First-principles data

We ran RPBE on a (110)-oriented surface of monoclinic Mo₂PtAs [C2/m, monoclinic] (slab: large) and found that its adsorption energy of N by RPBE is -0.39 eV, its adsorption energy of O by RPBE is -0.72 eV and its adsorption energy of N less that of O by RPBE is 0.326 eV. We ran RPBE on a (10-10)-oriented surface of trigonal Cu₂InGaO₄ [P-3m1, trigonal] and found that its adsorption energy of N by RPBE is 2.71 eV. We ran RPBE on a (100)-oriented surface of orthorhombic ScCoAl [Amm2, orthorhombic] and found that its adsorption energy of N by RPBE is -1.19 eV. We ran RPBE on the (0001) surface of WRu3 [P-6m2] and found that its adsorption energy of N by RPBE is -0.90 eV. When a (201)-oriented surface of orthorhombic Ho₄SiTe₃ [Cmmm, orthorhombic] is calculated with RPBE, the adsorption energy of N by RPBE is -0.81 eV. When a (110)-oriented surface of cubic MnGa₄ [Im-3m, cubic] is calculated with RPBE, the adsorption energy of N by RPBE is 0.52 eV. We ran RPBE on the (100) surface of Ho2Nb3Si4 [P21/c] and found that its adsorption energy of N by RPBE is -0.97 eV. We ran RPBE on the (110) surface of Ni2TiSn [Fm-3m] and found that its adsorption energy of N by RPBE is -1.39 eV. We ran RPBE on a (211)-oriented surface of tetragonal Nb₄CoSi [P4/mcc, tetragonal] and found that its adsorption energy of N by RPBE is -2.20 eV. We ran RPBE on a (0001)-oriented surface of hexagonal Ba₂CuZn [P6₃/mmc, hexagonal] and found that its adsorption energy of N by RPBE is -0.28 eV. We ran RPBE on Hf2TaSi2 [P4/mbm] and found that its adsorption energy of N by RPBE is -2.24 eV. We ran RPBE on a (111)-oriented surface of orthorhombic Zr₄Ga₂S [Pbam, orthorhombic] and found that its adsorption energy of N by RPBE is -2.78 eV. We ran RPBE on a (100)-oriented surface of cubic Ti₃InN [Pm-3m, cubic] and found that its adsorption energy of N by RPBE is -3.37 eV. When a (100)-oriented surface of cubic Sr₃ZnO [Pm-3m, cubic] is calculated with RPBE, the adsorption energy of N by RPBE is -0.76 eV. We ran RPBE on the (111) surface of Ni [Fm-3m] and found that its adsorption energy of N by RPBE is 0.18 eV. When Y3Sb2Se [Immm] is calculated with RPBE, the adsorption energy of N by RPBE is 0.52 eV. We ran RPBE on a (100)-oriented surface of cubic Y₃Tl [Pm-3m, cubic] and found that its adsorption energy of N by RPBE is -3.49 eV. We ran RPBE on a (0001)-oriented surface of hexagonal SrCu [P6₃/mmc, hexagonal] and found that its adsorption energy of N by RPBE is 0.01 eV. When orthorhombic ordered Mg₀.₅Zn₀.₅ [Pmma, orthorhombic] is calculated with RPBE (remark: relaxed again to a volume 9% larger than its try's), the adsorption energy of N by RPBE is 0.11 eV. When a (0001)-oriented surface of rhombohedral Tb₄HgS₂ [R-3m, rhombohedral] is calculated with RPBE, the adsorption energy of N by RPBE is -2.63 eV. We ran RPBE on orthorhombic Ti₄GaC₂ [Cmcm, orthorhombic] and found that its adsorption energy of N by RPBE is -2.05 eV. We ran RPBE on a (001)-oriented surface of orthorhombic Ba₂AlSi [Amm2, orthorhombic] and found that its adsorption energy of N by RPBE is -0.71 eV. When a (001)-oriented surface of tetragonal Cr₃MnAl₂ [P4mm, tetragonal] is calculated with RPBE, the adsorption energy of N by RPBE is -1.60 eV. When a (110)-oriented surface of CsCl-type NdZn is calculated with RPBE, the adsorption energy of N by RPBE is -1.07 eV. When tetragonal Tb₅ZnS₄ [I4/m, tetragonal] is calculated with RPBE (remark: −1.34 eV on another face), the adsorption energy of N by RPBE is -0.97 eV. When orthorhombic La₂Rh₂Au [Cmmm, orthorhombic] is calculated with RPBE, the adsorption energy of N by RPBE is 0.35 eV. We ran RPBE on a (211)-oriented surface of orthorhombic CeFeB₄ [Pbam, orthorhombic] and found that its adsorption energy of N by RPBE is -1.81 eV. We ran RPBE on a (101)-oriented surface of orthorhombic SrPtIn [Pnma, orthorhombic] and found that its adsorption energy of N by RPBE is 1.00 eV. When a (0001)-oriented surface of hexagonal TbDy [P-6m2, hexagonal] is calculated with RPBE, the adsorption energy of N by RPBE is -2.59 eV. When the (111) surface of Sc5Ge2 [C2/c] is calculated with RPBE, the adsorption energy of N by RPBE is -2.64 eV. We ran RPBE on the (211) surface of V3Zn [Pm-3n] and found that its adsorption energy of N by RPBE is -2.55 eV. When a (10-10)-oriented surface of hexagonal Sc₃Se [P-6m2, hexagonal] is calculated with RPBE, the adsorption energy of N by RPBE is -3.20 eV.